With HSE06 ΔSCF, we obtain for an O atom (bonded to 1 Si at 1.63 Å and 2 Zr at 2.17 to 2.33 Å; 4.8 Å from the defect's centre; 0.1 Å into the amorphous ZrO2 from the interface) at an O vacancy (charge +2; 2.8 Å into the amorphous ZrO2 from the interface) in a stack of amorphous ZrO2 on amorphous SiO2 (remark: atoms' shifts narrowly missed their lab check; one small model of the interface; includes a wider rearrangement of the stack; atoms move off their sites) an oxygen 1s binding energy minus its average over the interior of the amorphous ZrO2 lacking the defect of 1.27 eV.
Calculations on an O atom (of a hydroxyl; neighbours Zn at 1.90 Å (which has 4 O), Zn at 2.03 Å (4 O), Zn at 2.19 Å (4 O); H at 1.001 Å; 1.0 Å from the defect) at interstitial H (charge -1; as a hydroxyl; nearest metals Zn at 2.4 Å, Zn at 2.5 Å, Zn at 2.6 Å, Zn at 2.7 Å and In at 2.8 Å) in amorphous In-Ga-Zn oxide (In:Ga:Zn = 1:1:2) with r2SCAN ΔSCF (remark: a learned potential made the glass; it may ionize in a larger cell; metals trap two of the electrons, and in HSE06 such forms are almost never as stable as charge +1; without the cell's charged background, about 0.2 eV higher per unit of positive charge) yield a core-electron binding energy shift ΔCEBE of O 1s from the O mean in the defect-free film of 0.48 eV.
Calculations on Al_Zr–Ge_Zr in monoclinic ZrO2 in P21/c, #14 (charge -1, atom: O with 1 Al at 1.92 Å and 2 Zr at 2.13 to 2.17 Å, 1.9 Å from the defect) with r2SCAN ΔSCF (remark: such values missed their lab check) yield an oxygen 1s core-electron binding energy minus its value at the same site in the defect-free lattice of -0.72 eV, an O 1s core-level binding energy shift relative to the average over O sites in the perfect crystal of -0.50 eV, an O 1s initial-state CLS vs. the equivalent site in defect-free bulk of -0.77 eV and a ΔE_B(O 1s) due to final-state effects (vs. the same site in the pristine host) of 0.05 eV.
Calculations on Mo_In–V_In in bixbyite In2O3 in Ia-3, #206 (charge 0, on the In site with 6 O at 2.18 Å and the In site with 6 O at 2.13 to 2.23 Å, atom: O with 1 Mo at 1.78 Å and 1 In at 2.29 Å, 1.8 Å from the defect) with r2SCAN ΔSCF (remark: such values missed their lab check) yield an O 1s binding energy shift with respect to the pristine bulk of 0.94 eV, an initial-state term of ΔE_B(O 1s) (defective minus perfect crystal) of 1.30 eV and a final-state contribution to the O 1s core-level shift relative to the perfect crystal of -0.36 eV.
Calculations on an O atom (bonded to 1 Zn at 1.99 Å and 2 Hf at 1.99 to 2.14 Å; at the interface) in a stack of amorphous HfO2/amorphous InGa3Zn2O8 heterostructure with PBEsol ΔSCF on HSE06 geometries (remark: atoms' shifts narrowly missed their lab check; one small model of the interface) yield a core-level O 1s binding-energy shift (relative to the mean line inside the atom's own layer) of -0.77 eV, an initial-state part of the O 1s shift (relative to the mean line inside the atom's own layer) of -0.72 eV and a final-state (screening) part of the O 1s shift (relative to the mean line inside the atom's own layer) of -0.05 eV.
Calculations on an O atom (neighbours Ga at 2.02 Å (which has 5 O), In at 2.08 Å (5 O), In at 2.10 Å (5 O), Zn at 2.40 Å (5 O); 2.55 Å from the defect) at an O vacancy with one H 2.2 Å away (charge -1; as H on metal; the missing O was bonded to 1 In, 1 Ga and 1 Zn; the metals nearest to the vacant site are In at 1.6 Å, Ga at 1.7 Å, Zn at 2.5 Å, Zn at 2.7 Å and Ga at 3.7 Å) in amorphous-phase InGaZnO4 with r2SCAN ΔSCF (remark: not checked against measurements; a learned potential made the glass; metals trap two of the electrons, and in HSE06 such forms are almost never as stable as charge +1; without the cell's charged background, about 0.2 eV higher per unit of positive charge) yield a core-electron binding energy shift ΔCEBE of O 1s from the O mean in the defect-free film of -0.50 eV.
Calculations on an O atom (bonded to 4 Hf at 2.11 to 2.32 Å; 2.5 Å from the defect's centre; 3.5 Å into the amorphous HfO2 from the electrode's outer plane) at H on O's site (1.3 Å outside the electrode's outer plane) in a stack of amorphous HfO2 film with W(110) top and bottom electrodes and 6.2 × 10¹⁴ cm⁻² of extra oxygen with LAK ΔSCF on r2SCAN geometries (remark: atoms' shifts narrowly missed their lab check; one small model of the interface; the stack has a lower, rebuilt form; the shift's zero is unsure by a few tenths of an eV) yield an O 1s CLS vs. the mean BE 3–5.5 Å from the metal in defect-free a-HfO2 of 0.04 eV.
With HSE06 ΔSCF on r2SCAN geometries, we obtain for an O atom (neighbours Ga at 1.84 Å (which has 4 O), Ga at 1.89 Å (3 O), Zn at 2.05 Å (4 O); 2.44 Å from the defect) at an O vacancy (charge 0; the missing O was bonded to 2 Ga and 1 Zn; nearest metals Ga at 1.4 Å, Ga at 1.7 Å, Zn at 2.1 Å, Ga at 3.5 Å and Ga at 3.8 Å) in amorphous gallium-zinc oxide (2:1 Ga:Zn) (remark: not checked against measurements; a learned potential made the glass) a core-electron binding energy shift ΔCEBE of O 1s from the O mean in the defect-free film of -0.31 eV.
With PBEsol ΔSCF on HSE06 geometries, we obtain for an O atom (bonded to 3 Zr at 2.07 to 2.15 Å; 2.0 Å from the defect's centre; 3.9 Å into the amorphous ZrO2 from the interface) at an O vacancy (charge +2; 5.7 Å into the amorphous ZrO2 from the interface) in a stack of amorphous ZrO2/amorphous Al2O3 heterostructure (remark: atoms' shifts narrowly missed their lab check; one small model of the interface; includes a wider rearrangement of the stack) an oxygen 1s binding energy minus its average over the interior of the amorphous ZrO2 lacking the defect of 0.84 eV, an O 1s initial-state shift with respect to the average binding energy in the interior of the amorphous ZrO2 without the defect of 0.80 eV and a final-state shift ΔE_FS(O 1s) vs. the mean line inside a-ZrO2 without the defect of 0.04 eV.
With PBEsol ΔSCF on HSE06 geometries, we obtain for an O atom (bonded to 1 H at 0.97 Å, 1 Si at 1.67 Å and 1 Zn at 2.05 Å; bonded to the added H; at the interface) at interstitial H (charge +1; 0.6 Å into the amorphous SiO2 from the interface) in a stack of amorphous SiO2/amorphous InGaZnO4 heterostructure (remark: atoms' shifts narrowly missed their lab check; one small model of the interface) an oxygen 1s binding energy minus its average over the interior of the amorphous InGaZnO4 lacking the defect of 3.36 eV, an O 1s initial-state shift with respect to the average binding energy in the interior of the amorphous InGaZnO4 without the defect of 1.65 eV and a final-state shift ΔE_FS(O 1s) vs. the mean line inside a-InGaZnO4 without the defect of 1.71 eV.
Calculations on an O atom (neighbours Ga at 1.82 Å (which has 4 O), Ga at 1.85 Å (5 O), In at 2.22 Å (6 O)) in amorphous In-Ga-Zn oxide (In:Ga:Zn = 2:3:1) (defect-free, quenched sample 3) with LAK ΔSCF on r2SCAN geometries (remark: not checked against measurements; a learned potential made the glass) yield a core-electron binding energy shift ΔCEBE of O 1s from the O mean in the defect-free film of -0.25 eV.
Calculations on Ga_Mg–H_i in cubic MgO in Fm-3m, #225 (charge -2, atom: O with 5 Mg at 1.90 to 2.24 Å and 1 Ga at 2.32 Å, 2.1 Å from the defect) with HSE06 ΔSCF on r2SCAN geometries (remark: such values missed their lab check) yield an O 1s binding energy shift with respect to the pristine bulk of -2.02 eV.
Calculations on an O atom (neighbours Ga at 1.97 Å (which has 5 O), In at 2.24 Å (4 O), In at 2.24 Å (6 O), In at 2.28 Å (5 O); 2.61 Å from the defect) at an O vacancy (charge 0; the missing O was bonded to 3 In and 1 Ga; nearest metals In at 1.7 Å, In at 2.0 Å, Ga at 2.4 Å, In at 2.7 Å and In at 3.6 Å) in amorphous indium-gallium oxide (3:1 In:Ga) with r2SCAN ΔSCF (remark: not checked against measurements; a learned potential made the glass) yield a core-electron binding energy shift ΔCEBE of O 1s from the O mean in the defect-free film of 0.26 eV.
Calculations on an O atom (bonded to H and C) of intact adsorbed HCOOH on clean Cu(100) (coverage 0.99 per nm²) with RPBE ΔSCF on r2SCAN+rVV10 geometries (remark: not checked against measurements) yield an O 1s CLS with the bare substrate's work function added, vs. gaseous HCOOH (O site bonded to H and C) of -2.62 eV.
Calculations on an O atom (in C3H9O4Si; bonded to H and O; donating an H bond to O) of the adsorbed product of the step O-SiHMe(OEt)* + O3 → O-SiMe(OEt)(OOOH)* (earlier: SiHMe(OEt)2 binds at O-H and loses OEt as EtOH) on α-cristobalite SiO2(101) slab with single (Q3) silanols at a coverage of 4.9 nm⁻² (coverage 0.61 per nm²) with r2SCAN ΔSCF on r2SCAN+rVV10 geometries (remark: not checked against measurements; the product may have lower forms; less sure, as electrons probably drifted into a level that the hole pulls down) yield an O 1s core-level shift with respect to O bound to another O in gaseous O3 of -2.06 eV and a final-state effect on the oxygen 1s core-level shift from oxygen bonded to another O atom in an isolated O3 molecule of -1.16 eV.
With HSE06 ΔSCF, we obtain for an O atom (bonded to 3 Al at 1.77 to 1.87 Å; 2.4 Å from the defect's centre; 5.3 Å into the amorphous Al2O3 from the other interface) at an O vacancy (charge 0; 5.2 Å into the amorphous Al2O3 from the interface) in a stack of amorphous Al2O3/amorphous InGa3Zn2O8 heterostructure (remark: atoms' shifts narrowly missed their lab check; one small model of the interface) a defect-induced shift in the O 1s binding energy of the same atom of -0.04 eV.